First-principles data

MACE-MPA-0 (machine-learned potential) gives Ag4 Cu1 In1 (110) (P4/mmm) (6.3 Å film) a γ_surf of 0.7 J/m^2. GGA-PBEsol gives the (10-10) surface of Sc6Zr2Ag (P-62m) (14.6 Å film) a γ_surf of 1.6 J/m^2. r²SCAN predicts that C2 Fe1 Gd1 (010) (Amm2) (13.5 Å film) has a γ_surf of 2.2 J/m^2. r2SCAN+D3(BJ) gives the (10-10) surface of Sc3CuZn3Si2 (P-62m) (11.1 Å film) a γ_surf of 2.1 J/m^2. r2SCAN+SOC gives B2 Nb3 (101) (P4/mbm) (5.8 Å film) (remark: doubtful: it includes the strain energy of another functional's geometry) a γ_surf of 3.5 J/m^2. DFT-LDA gives In5 Ti2 Zr1 (100) (I4/mmm) (10.6 Å film) (remark: doubtful: it includes the strain energy of another functional's geometry) a γ_surf of 1.4 J/m^2. HISS gives the (110) surface of CoPt2Ni4 (C2/m) (10.0 Å film) (remark: doubtful: it includes the strain energy of another functional's geometry) a γ_surf of 1.8 J/m^2. r2SCAN+D3(BJ)+SOC gives Li1 Lu1 S1 Te1 (11-20) (P3m1) (12.2 Å film) a γ_surf of 0.7 J/m^2. GGA-PBEsol predicts that Ag7 Pt3 (110) (Pmm2) (4.6 Å film) has a γ_surf of 1.3 J/m^2. DFT-LDA gives the (010) surface of Na2TlAs (P21/m) (9.1 Å film) (remark: doubtful: it includes the strain energy of another functional's geometry) a γ_surf of 0.5 J/m^2. r2SCAN+D4 gives the (100) surface of Cs2Rb2OAt2 (I4/mmm) (11.3 Å film) a γ_surf of 0.2 J/m^2. MACE-MPA-0 (machine-learned potential) gives Mo4 W3 (110) (C2/m) (4.3 Å film) a γ_surf of 3.0 J/m^2. r²SCAN predicts that La3 Pt1 Rh2 Sn3 (10-10) (P-62m) (19.4 Å film) has a γ_surf of 1.1 J/m^2. HSE predicts that the (11-20) surface of Au2Sb (P63/mmc) (10.4 Å film) (remark: doubtful: it includes the strain energy of another functional's geometry) has a γ_surf of 0.7 J/m^2. HSE gives Al3 Ir1 (010) (Pnma) (11.5 Å film) (remark: doubtful: it includes the strain energy of another functional's geometry) a γ_surf of 1.6 J/m^2. r²SCAN predicts that La2 Sr1 (110) (I4/mmm) (13.2 Å film) has a γ_surf of 0.6 J/m^2. PET-OMAD-S (machine-learned potential) gives Rh2 Ta1 (100) (Cmmm) (5.8 Å film) a γ_surf of 2.8 J/m^2. DFT-LDA gives Ag1 Cs2 S4 V1 (010) (Fddd) (10.5 Å film) (remark: doubtful: it includes the strain energy of another functional's geometry) a γ_surf of 0.3 J/m^2. SevenNet-0 (machine-learned potential) gives Ag1 Al2 Cu4 Ni1 (11-20) (R3m) (4.1 Å film) a γ_surf of 1.2 J/m^2. GGA-PBEsol predicts that Ge1 Mg1 O6 Y2 (11-20) (R-3) (5.4 Å film) has a γ_surf of 1.1 J/m^2. HSE12s predicts that the (100) surface of Al2BP3 (Imm2) (3.6 Å film) (remark: doubtful: it includes the strain energy of another functional's geometry) has a γ_surf of 0.8 J/m^2. GGA-PBEsol predicts that Cu1 Mo1 Pt2 (110) (P4/mmm) (5.8 Å film) has a γ_surf of 2.7 J/m^2. GGA-PBEsol gives the (100) surface of Rb2PdSe2 (Immm) (3.8 Å film) a γ_surf of 0.6 J/m^2. HSE predicts that Br4 Cs2 F2 Ta1 (110) (C2/m) (12.2 Å film) (remark: doubtful: it includes the strain energy of another functional's geometry) has a γ_surf of 0.0 J/m^2.